Computed values

## Mg_n cluster (n = 5) adsorbed on a 1T-phase HfS$_{2}$ monolayer, minimum-energy piled-up or vertical arrangement
r2SCAN+rVV10 results
shortest Mg-Mg distance in the cluster: 2.99 Å
nearest-neighbour distance to surface S: 2.56 Å
cluster net spin magnetic moment from Hirshfeld analysis: 0.0 Bohr magnetons
cluster–support adhesion energy, E$_{adh}$ (gas-phase cluster fixed in the adsorbed geometry as reference, positive for binding): 5.80 eV

## Mg_n (n = 6) on O-precovered Ru(0001) (¼ ML O in hcp hollows, 2×2 periodicity), lowest-energy flat-lying configuration
r2SCAN+rVV10 results
remark: the slab's magnetism may be an artefact
shortest Mg-Mg distance in the cluster: 2.95 Å
nearest-neighbour distance to surface O: 1.96 Å
net Bader charge of the cluster: 7.11 e
cluster net spin magnetic moment from Hirshfeld analysis: 0.0 Bohr magnetons
cluster–support adhesion energy, E$_{adh}$ (gas-phase cluster fixed in the adsorbed geometry as reference, positive for binding): 12.98 eV

## 2-atom Mg cluster on CH$_{3}$-covered Si(111) with full coverage of one CH$_{3}$ on each top-layer Si atom, lowest-energy flat-lying configuration
r2SCAN+rVV10 results
shortest Mg-Mg distance in the cluster: 3.45 Å
nearest-neighbour distance to surface H: 3.44 Å
net Bader charge of the cluster: 0.09 e
cluster net spin magnetic moment from Hirshfeld analysis: 0.0 Bohr magnetons
cluster–support adhesion energy, E$_{adh}$ (gas-phase cluster fixed in the adsorbed geometry as reference, positive for binding): 0.24 eV

## 6-atom Mg cluster on clean beta-phase Mo$_{2}$N(001), minimum-energy piled-up or vertical arrangement
DFT (PBEsol) results
shortest Mg-Mg distance in the cluster: 3.02 Å
nearest-neighbour distance to surface N: 2.14 Å
net Bader charge of the cluster: 4.65 e
cluster net spin magnetic moment from Hirshfeld analysis: 0.0 Bohr magnetons
cluster–support adhesion energy, E$_{adh}$ (gas-phase cluster fixed in the adsorbed geometry as reference, positive for binding): 9.53 eV